Calculated properties

According to HSE12, fergusonite GdTaO4 (C2/c) has a maximum site-projected spin moment of 6.945 Bohr magnetons.

At the HSE level, Cu substituting for Pd in Nb6VPd (I4/mmm) (1 in 4) shows a DOS within ~0.4 eV of EF of 0.808 states/eV per atom.

At the LDA level, BaTiAsPO8 (P3) shows a formation energy of -2.7 eV atom⁻¹.

At the vdW-DF2 level, In3BiTe4 (indium bismuth telluride) (I4/mmm) shows a DOS within ~0.4 eV of EF of 0.477 states/eV per atom.

At the r²SCAN+rVV10 level, Te-site I (ITe) in Ag2ZnSnS3Te (P1) (1 out of 5) (remark: doubtful: the moment doesn't fit the electron count, so bands are partly filled on this k-mesh) shows a total spin magnetic moment of the cell of 0.750 Bohr magnetons and a maximum site-projected spin moment of 0.140 Bohr magnetons.

According to SevenNet-0 (machine-learned potential), the neutral Tl vacancy (VTl) in Li2TlI3 (lithium thallium iodide) (P-4m2) (supercell size: 48 atoms, reference: pure elements) has an E_f of 0.8 eV.

At the r²SCAN level, the (100) surface of Nb2S (niobium sulfide) (P4/nmm) (8.3 Å slab) shows a specific surface energy of 2.0 J/m².

According to GGA-PBEsol, the neutral S vacancy (VS) (site 5 of 5) in a sheet of Pt3TeS5 (supercell size: 27 atoms, reference: pure elements) has an E_f of 2.3 eV.

According to vdW-DF2, the (10-10) surface of SrAu6Si (R-3m) (9.7 Å film) (remark: doubtful: it includes the strain energy of another functional's geometry) has a specific surface energy of 0.6 J/m².

At the HSE level, Ta-site Hf (HfTa) (13-fold site) in Ta3Mn intermetallic (P4/mmm) (1 out of 24) (remark: doubtful: it includes the strain energy of another functional's geometry) shows a ΔE_sub of 0.4 eV.

According to r²SCAN, Pb2HfNbO6 (lead hafnium niobium oxide) (Fm-3m) has a volume of 14 Å3/atom.

According to HSE, Ca-site La (LaCa) in CaPbHf2O6 (calcium lead hafnium oxide) (Imm2) (1 out of 4) has a calculated widest band gap in the vicinity of the Fermi level of 4.373 eV and a calculated HOMO-LUMO energy gap ΔEHL of 0.000 eV.

At the vdW-DF-cx level, ScAgHfSe4 (scandium silver hafnium selenide) (Imma) shows a calculated Eg of 0.3 eV.

According to GGA-PBEsol, the (110) surface of CuZnBi intermetallic (F-43m) (8.7 Å slab) has a DOS within ~0.2 eV of EF of 0.167 states/eV per atom.

According to r²SCAN, NaMg2AlS4 (sodium magnesium aluminum sulfide) (I-42m) has a C44 of 30.25 GPa, a Hill-averaged Poisson ratio of 0.352, a longitudinal sound speed in the polycrystalline material of 5.929 km/s, a transverse sound velocity vt of the polycrystalline aggregate of 2.831 km/s and a θD from the mean sound velocity of 334.7 K.

According to GGA-PBEsol, Fe5O8 (iron oxide) (C2/m) has a lowest zone-center optical phonon frequency (negative if imaginary) of 168.1 cm⁻¹.

According to r²SCAN+SOC, B-site C (CB) (site 4 of 4) in TiNb3B4 (titanium niobium boride) (Pmm2) (1 out of 16) has a DOS within ~0.4 eV of EF of 0.238 states/eV per atom.

According to HSE12s, a neutral Pt interstitial in ScPt2Sn (P63/mmc) (32-atom cell) has a DOS within ~0.4 eV of EF of 0.316 states/eV per atom.

At the r²SCAN+SOC level, Ge-site Sn (SnGe) in Y2CdGe2 (yttrium cadmium germanide) (P4/mbm) (1 out of 12) shows a DOS within ~0.4 eV of EF of 0.278 states/eV per atom.

According to GGA-PBEsol, La2PtAl (R3m) has a formation energy of -0.7 eV atom⁻¹.

According to optB88-vdW, the neutral P vacancy (VP) (site 2 of 2) in Ga6P2AsSb3 (P1) (supercell of 24 atoms) has a calculated HOMO-LUMO energy gap ΔEHL of 0.000 eV.

At the vdW-DF-cx level, the (100) surface of CaMnF6 (calcium manganese fluoride) (C2/m) (11.7 Å slab) shows a calculated Eg of 1.8 eV.

According to r²SCAN+D3(BJ), an isolated sheet of ZrSn2S2Se4 (C2/m) (number of layers: 2) has an E_vac − E_CBM of 5.6 eV.

According to HISS, BaPtTeO6 (P312) has a calculated Eg of 5.0 eV.